{"formula": "PdEuKO3", "sg": "C2/m", "xc": "DFT-r2SCAN", "DOS effective mass m_d* of the conduction band [m0]": 7.3, "effective density of states in the conduction band at room temperature [per cm³]": 5e+20, "CB1–CB2 separation within the CBM spin channel [eV]": 0.11, "energy separation to the opposite-spin conduction band minimum [eV]": 0.74, "effective mass of a hole (m*_h) [m0]": 3.3, "DOS effective mass m*_DOS (holes) [m0]": 5.4}
{"formula": "Pb2CN2Cl2", "sg": "C2/m", "xc": "DFT-r2SCAN", "DOS effective mass m_d* of the conduction band [m0]": 0.86, "effective density of states in the conduction band at room temperature [per cm³]": 2e+19, "gap to the next-higher conduction band [eV]": 0.84, "effective mass of a hole (m*_h) [m0]": 0.70, "DOS effective mass m*_DOS (holes) [m0]": 0.94, "effective DOS N_v (T = 300 K) [per cm³]": 2.3e+19}
{"formula": "KScSe2O6", "sg": "Pnma", "xc": "DFT-r2SCAN", "DOS effective mass m_d* of the conduction band [m0]": 6.0, "effective density of states in the conduction band at room temperature [per cm³]": 3.6e+20, "gap to the next-higher conduction band [eV]": 0.00, "effective mass of a hole (m*_h) [m0]": 2.1, "DOS effective mass m*_DOS (holes) [m0]": 2.5, "effective DOS N_v (T = 300 K) [per cm³]": 9.9e+19}
{"formula": "BiNa2AsSe4", "sg": "P2/m", "xc": "r²SCAN+rVV10", "DOS effective mass m_d* of the conduction band [m0]": 0.23, "effective density of states in the conduction band at room temperature [per cm³]": 2.9e+18, "gap to the next-higher conduction band [eV]": 1.01, "effective mass of a hole (m*_h) [m0]": 1.1, "DOS effective mass m*_DOS (holes) [m0]": 3.2, "effective DOS N_v (T = 300 K) [per cm³]": 1.4e+20}
{"formula": "Fr2SnBrCl5", "sg": "I4mm", "xc": "r²SCAN+rVV10", "DOS effective mass m_d* of the conduction band [m0]": 0.55, "effective density of states in the conduction band at room temperature [per cm³]": 1e+19, "gap to the next-higher conduction band [eV]": 3.55, "effective mass of a hole (m*_h) [m0]": 2.4, "DOS effective mass m*_DOS (holes) [m0]": 4.0, "effective DOS N_v (T = 300 K) [per cm³]": 2e+20}
{"formula": "Mo2LaLiO8", "sg": "I-4", "xc": "DFT-r2SCAN", "DOS effective mass m_d* of the conduction band [m0]": 6.4, "effective density of states in the conduction band at room temperature [per cm³]": 4.1e+20, "gap to the next-higher conduction band [eV]": 0.10, "effective mass of a hole (m*_h) [m0]": 3.5, "DOS effective mass m*_DOS (holes) [m0]": 7.8, "effective DOS N_v (T = 300 K) [per cm³]": 5.5e+20}
{"formula": "Ta2Ag2SrO7", "sg": "Immm", "xc": "DFT-r2SCAN", "DOS effective mass m_d* of the conduction band [m0]": 0.58, "effective density of states in the conduction band at room temperature [per cm³]": 1.1e+19, "gap to the next-higher conduction band [eV]": 0.97, "effective mass of a hole (m*_h) [m0]": 2.2, "DOS effective mass m*_DOS (holes) [m0]": 3.6, "effective DOS N_v (T = 300 K) [per cm³]": 1.7e+20}
{"formula": "Li5AlO4", "sg": "Pbca", "xc": "DFT-r2SCAN", "DOS effective mass m_d* of the conduction band [m0]": 0.60, "effective density of states in the conduction band at room temperature [per cm³]": 1.2e+19, "gap to the next-higher conduction band [eV]": 0.90, "effective mass of a hole (m*_h) [m0]": 14, "DOS effective mass m*_DOS (holes) [m0]": 14, "effective DOS N_v (T = 300 K) [per cm³]": 1.3e+21}
{"formula": "LiCaUBr6", "sg": "P-31c", "xc": "r²SCAN+U", "DOS effective mass m_d* of the conduction band [m0]": 7.1, "effective density of states in the conduction band at room temperature [per cm³]": 4.7e+20, "CB1–CB2 separation within the CBM spin channel [eV]": 0.00, "energy separation to the opposite-spin conduction band minimum [eV]": 0.46, "DOS effective mass m*_DOS (holes) [m0]": 32, "effective DOS N_v (T = 300 K) [per cm³]": 4.6e+21}
{"formula": "CdTl2Br4", "sg": "Pbam", "xc": "r²SCAN+rVV10", "DOS effective mass m_d* of the conduction band [m0]": 1.3, "effective density of states in the conduction band at room temperature [per cm³]": 3.9e+19, "gap to the next-higher conduction band [eV]": 0.00, "effective mass of a hole (m*_h) [m0]": 1.6, "DOS effective mass m*_DOS (holes) [m0]": 2.4, "effective DOS N_v (T = 300 K) [per cm³]": 9.1e+19}
{"formula": "ThRb3F7", "sg": "Cm", "xc": "DFT-r2SCAN", "DOS effective mass m_d* of the conduction band [m0]": 0.65, "effective density of states in the conduction band at room temperature [per cm³]": 1.3e+19, "gap to the next-higher conduction band [eV]": 1.14, "DOS effective mass m*_DOS (holes) [m0]": 38, "effective DOS N_v (T = 300 K) [per cm³]": 6e+21, "valence-band separation E_v1 − E_v2 [eV]": 0.00}
{"formula": "CoSrF6", "sg": "C2/m", "xc": "r²SCAN+U", "DOS effective mass m_d* of the conduction band [m0]": 27, "effective density of states in the conduction band at room temperature [per cm³]": 3.6e+21, "CB1–CB2 separation within the CBM spin channel [eV]": 0.38, "effective mass of a hole (m*_h) [m0]": 6.8, "DOS effective mass m*_DOS (holes) [m0]": 7.3, "effective DOS N_v (T = 300 K) [per cm³]": 4.9e+20}
{"formula": "Rb6ZnFeO5", "sg": "Cm", "xc": "r²SCAN+U", "DOS effective mass m_d* of the conduction band [m0]": 0.51, "effective density of states in the conduction band at room temperature [per cm³]": 9.1e+18, "CB1–CB2 separation within the CBM spin channel [eV]": 1.02, "DOS effective mass m*_DOS (holes) [m0]": 15, "effective DOS N_v (T = 300 K) [per cm³]": 1.5e+21, "energy separation to the next valence band of the same spin [eV]": 0.06}
{"formula": "TmAgRbCl5", "sg": "C2/c", "xc": "r²SCAN+rVV10", "DOS effective mass m_d* of the conduction band [m0]": 0.54, "effective density of states in the conduction band at room temperature [per cm³]": 9.9e+18, "gap to the next-higher conduction band [eV]": 0.50, "effective mass of a hole (m*_h) [m0]": 3.1, "DOS effective mass m*_DOS (holes) [m0]": 2.5, "effective DOS N_v (T = 300 K) [per cm³]": 1e+20}
{"formula": "ZrTb2Rb2S6", "sg": "C2/m", "xc": "r²SCAN+rVV10", "DOS effective mass m_d* of the conduction band [m0]": 1.1, "effective density of states in the conduction band at room temperature [per cm³]": 2.8e+19, "gap to the next-higher conduction band [eV]": 0.31, "effective mass of a hole (m*_h) [m0]": 0.85, "DOS effective mass m*_DOS (holes) [m0]": 1.9, "effective DOS N_v (T = 300 K) [per cm³]": 6.4e+19}
{"formula": "SrMn3(P2O7)2", "sg": "P21/c", "xc": "r²SCAN+U", "DOS effective mass m_d* of the conduction band [m0]": 0.31, "effective density of states in the conduction band at room temperature [per cm³]": 4.3e+18, "CB1–CB2 separation within the CBM spin channel [eV]": 0.87, "energy separation to the opposite-spin conduction band minimum [eV]": 0.20, "effective mass of a hole (m*_h) [m0]": 14, "DOS effective mass m*_DOS (holes) [m0]": 7.9}
{"formula": "Na2Ni3Cl8", "sg": "R-3m", "xc": "r²SCAN+U", "DOS effective mass m_d* of the conduction band [m0]": 13, "effective density of states in the conduction band at room temperature [per cm³]": 1.2e+21, "CB1–CB2 separation within the CBM spin channel [eV]": 0.01, "effective mass of a hole (m*_h) [m0]": 3.1, "DOS effective mass m*_DOS (holes) [m0]": 6.0, "effective DOS N_v (T = 300 K) [per cm³]": 3.7e+20}
{"formula": "MoSe4Br", "sg": "P-1", "xc": "r²SCAN+rVV10", "DOS effective mass m_d* of the conduction band [m0]": 1.3, "effective density of states in the conduction band at room temperature [per cm³]": 3.8e+19, "gap to the next-higher conduction band [eV]": 0.43, "effective mass of a hole (m*_h) [m0]": 1.7, "DOS effective mass m*_DOS (holes) [m0]": 2.2, "effective DOS N_v (T = 300 K) [per cm³]": 8.3e+19}
{"formula": "PuNaCs2Br6", "sg": "Fm-3m", "xc": "r²SCAN+rVV10", "DOS effective mass m_d* of the conduction band [m0]": 15, "effective density of states in the conduction band at room temperature [per cm³]": 1.5e+21, "CB1–CB2 separation within the CBM spin channel [eV]": 0.00, "DOS effective mass m*_DOS (holes) [m0]": 22, "effective DOS N_v (T = 300 K) [per cm³]": 2.6e+21, "energy separation to the next valence band of the same spin [eV]": 0.24}
{"formula": "TcIn3Na3O8", "sg": "R-3m", "xc": "DFT-r2SCAN", "DOS effective mass m_d* of the conduction band [m0]": 0.52, "effective density of states in the conduction band at room temperature [per cm³]": 9.3e+18, "CB1–CB2 separation within the CBM spin channel [eV]": 0.44, "effective mass of a hole (m*_h) [m0]": 7.0, "DOS effective mass m*_DOS (holes) [m0]": 9.8, "effective DOS N_v (T = 300 K) [per cm³]": 7.7e+20}
{"formula": "CaSrCs2I6", "sg": "Fm-3m", "xc": "r²SCAN+rVV10", "DOS effective mass m_d* of the conduction band [m0]": 1.4, "effective density of states in the conduction band at room temperature [per cm³]": 4.1e+19, "gap to the next-higher conduction band [eV]": 0.00, "effective mass of a hole (m*_h) [m0]": 1.4, "DOS effective mass m*_DOS (holes) [m0]": 5.7, "effective DOS N_v (T = 300 K) [per cm³]": 3.4e+20}
{"formula": "VCrLaCaO6", "sg": "Pc", "xc": "r²SCAN+U", "DOS effective mass m_d* of the conduction band [m0]": 9.2, "effective density of states in the conduction band at room temperature [per cm³]": 7.1e+20, "CB1–CB2 separation within the CBM spin channel [eV]": 0.00, "effective mass of a hole (m*_h) [m0]": 18, "DOS effective mass m*_DOS (holes) [m0]": 13, "effective DOS N_v (T = 300 K) [per cm³]": 1.1e+21}
{"formula": "Be3(PO4)2·2H2O", "sg": "C2/c", "xc": "DFT-r2SCAN", "DOS effective mass m_d* of the conduction band [m0]": 0.55, "effective density of states in the conduction band at room temperature [per cm³]": 1e+19, "gap to the next-higher conduction band [eV]": 1.47, "effective mass of a hole (m*_h) [m0]": 9.4, "DOS effective mass m*_DOS (holes) [m0]": 12, "effective DOS N_v (T = 300 K) [per cm³]": 9.9e+20}
{"formula": "LiSbS2", "sg": "R-3", "xc": "DFT-r2SCAN", "DOS effective mass m_d* of the conduction band [m0]": 1.4, "effective density of states in the conduction band at room temperature [per cm³]": 4.3e+19, "gap to the next-higher conduction band [eV]": 0.46, "effective mass of a hole (m*_h) [m0]": 1.0, "DOS effective mass m*_DOS (holes) [m0]": 1.5, "effective DOS N_v (T = 300 K) [per cm³]": 4.4e+19}
{"formula": "C8H5CrNO3", "sg": "P21/c", "xc": "r²SCAN+rVV10", "DOS effective mass m_d* of the conduction band [m0]": 6.7, "effective density of states in the conduction band at room temperature [per cm³]": 4.3e+20, "gap to the next-higher conduction band [eV]": 0.00, "DOS effective mass m*_DOS (holes) [m0]": 34, "effective DOS N_v (T = 300 K) [per cm³]": 4.9e+21, "valence-band separation E_v1 − E_v2 [eV]": 0.00}
{"formula": "V3NaO6", "sg": "P-1", "xc": "r²SCAN+U", "DOS effective mass m_d* of the conduction band [m0]": 8.9, "effective density of states in the conduction band at room temperature [per cm³]": 6.7e+20, "CB1–CB2 separation within the CBM spin channel [eV]": 0.00, "energy separation to the opposite-spin conduction band minimum [eV]": 0.91, "effective mass of a hole (m*_h) [m0]": 7.3, "DOS effective mass m*_DOS (holes) [m0]": 5.5}
{"formula": "AgTl2ICl6", "sg": "C2/m", "xc": "r²SCAN+rVV10", "DOS effective mass m_d* of the conduction band [m0]": 1.4, "effective density of states in the conduction band at room temperature [per cm³]": 4.2e+19, "gap to the next-higher conduction band [eV]": 0.29, "effective mass of a hole (m*_h) [m0]": 0.41, "DOS effective mass m*_DOS (holes) [m0]": 0.84, "effective DOS N_v (T = 300 K) [per cm³]": 1.9e+19}
{"formula": "UInBa2S6", "sg": "P2_1/c", "xc": "r²SCAN+rVV10", "DOS effective mass m_d* of the conduction band [m0]": 3.3, "effective density of states in the conduction band at room temperature [per cm³]": 1.5e+20, "CB1–CB2 separation within the CBM spin channel [eV]": 0.10, "DOS effective mass m*_DOS (holes) [m0]": 26, "effective DOS N_v (T = 300 K) [per cm³]": 3.3e+21, "energy separation to the next valence band of the same spin [eV]": 0.38}
{"formula": "Er2V2O7", "sg": "Fd-3m", "xc": "r²SCAN+U", "DOS effective mass m_d* of the conduction band [m0]": 0.57, "effective density of states in the conduction band at room temperature [per cm³]": 1.1e+19, "CB1–CB2 separation within the CBM spin channel [eV]": 0.00, "energy separation to the opposite-spin conduction band minimum [eV]": 1.00, "effective mass of a hole (m*_h) [m0]": 7.2, "DOS effective mass m*_DOS (holes) [m0]": 16}
{"formula": "VBaO3", "sg": "P1", "xc": "r²SCAN+U", "DOS effective mass m_d* of the conduction band [m0]": 7.0, "effective density of states in the conduction band at room temperature [per cm³]": 4.6e+20, "CB1–CB2 separation within the CBM spin channel [eV]": 0.01, "effective mass of a hole (m*_h) [m0]": 1.8, "DOS effective mass m*_DOS (holes) [m0]": 5.1, "effective DOS N_v (T = 300 K) [per cm³]": 2.9e+20}
{"formula": "PbHgIn2I4", "sg": "C2/m", "xc": "r²SCAN+rVV10", "DOS effective mass m_d* of the conduction band [m0]": 0.54, "effective density of states in the conduction band at room temperature [per cm³]": 1e+19, "gap to the next-higher conduction band [eV]": 0.84, "effective mass of a hole (m*_h) [m0]": 0.47, "DOS effective mass m*_DOS (holes) [m0]": 1.0, "effective DOS N_v (T = 300 K) [per cm³]": 2.6e+19}
{"formula": "ReCsO2Cl4", "sg": "P2_1/c", "xc": "DFT-r2SCAN", "DOS effective mass m_d* of the conduction band [m0]": 20, "effective density of states in the conduction band at room temperature [per cm³]": 2.3e+21, "gap to the next-higher conduction band [eV]": 0.00, "effective mass of a hole (m*_h) [m0]": 12, "DOS effective mass m*_DOS (holes) [m0]": 11, "effective DOS N_v (T = 300 K) [per cm³]": 8.7e+20}